Computed values

IrO5W in Amm2, -1.6% biaxial strain in the (001) plane; DFT (LDA); computed energy gap 0.00 eV
GeSnTe2 in Cm, +1.2% shear strain between [001] and [010]; DFT-PBEsol; average nearest-neighbor distance ⟨d_NN⟩ 2.918 Å; shortest Sn–X distance (X in the first shell) 3.042 Å; largest Sn–ligand distance in the first coordination shell 3.239 Å